Compound  Case  Functional  Remark  Stable charge state with the Fermi level at the VBM of monoclinic HfO₂ [e]  Stable charge state for a Fermi level at the conduction band bottom of monoclinic HfO₂ [e]
H interstitial (H_i) near the interface, m-HfO₂(001) on a-SiO₂  1.5 Å from interface 1 in a-SiO₂, bonded to 1 O for q = +1 and to 1 Hf + 1 Si for q = -1  HISS  one site in one model; shallow levels aren't counted  1  -1